Computed values

Zr2OsPtSb2 (P21/m) | DFT (r2SCAN) | enthalpy of formation -0.63 eV/atom
Pb2FeOsO6 (I4mm), (211) surface | DFT (r2SCAN) (remark: may be polar) | surface energy per unit area 0.80 J/m2
Zr4O5N2 (C2/c) | DFT (r2SCAN) | shear modulus μ 97.4 GPa | modulus of elasticity 255 GPa
Cd4InGaAs2S4 (Cm), bands: hse06, direction: fastest, kelvin: 300, field: 100, length: 50 | ensemble Monte Carlo (on r2SCAN's valleys corrected by HSE06) | peak electron drift velocity 2.05 10⁷ cm/s | electric field to reach 90% of the maximum electron drift velocity 19 kV/cm | field E_peak of maximum electron drift velocity 26 kV/cm | percentage fall in electron velocity from its maximum on doubling the field 33 % | drift velocity of electrons in an electric field of 100 kV/cm 0.89 10⁷ cm/s | average energy per electron in an electric field of 100 kV/cm 1.015 eV